First-principles data

Crystal, Symmetry, System, Method, Remark, Result
cubic CaInPdPt(110) surface, "F-43m, #216", slab thickness = 9.4 Å, r2SCAN+SOC, -, electronic DOS in a window of about ±0.2 eV centered on the Fermi energy 0.329 states/eV per atom
tetragonal Fe2Ge2Yb(100) surface, "I4/mmm, #139", slab thickness = 7.7 Å, r²SCAN, 4f moments left out, electronic DOS in a window of about ±0.2 eV centered on the Fermi energy 0.450 states/eV per atom; spin polarisation near the Fermi level 0.50 %; largest local spin magnetic moment μ_spin 2.381 Bohr magnetons
tetragonal AuPdZr4(110) surface, "P4/mmm, #123", slab thickness = 4.7 Å, vdW-DF3-opt2, -, electronic DOS in a window of about ±0.2 eV centered on the Fermi energy 1.416 states/eV per atom
trigonal CN2NbTa2(11-20) surface, "P3m1, #156", slab thickness = 8.9 Å, vdW-DF3-opt1, -, electronic DOS in a window of about ±0.2 eV centered on the Fermi energy 0.487 states/eV per atom
rhombohedral AlBaCu2, "R-3m, #166", -, LDA, -, electronic DOS in a window of about ±0.2 eV centered on the Fermi energy 0.516 states/eV per atom; Fermi-surface average of vF 5.719 10⁵ m/s
Ti5Co6Cu, Immm, "(001) surface, 6.0 Å film", HSE06, -, electronic DOS in a window of about ±0.2 eV centered on the Fermi energy 0.595 states/eV per atom
tetragonal Bi2PdY, "P4/nmm, #129", -, HSE06, -, electronic DOS in a window of about ±0.2 eV centered on the Fermi energy 0.400 states/eV per atom
tetragonal Ag4Au4Pt(001) surface, "I4/mmm, #139", slab thickness = 4.1 Å, HSE06, "doubtful: the k-mesh, or the interpolation on it, may be too coarse", electronic DOS in a window of about ±0.2 eV centered on the Fermi energy 0.181 states/eV per atom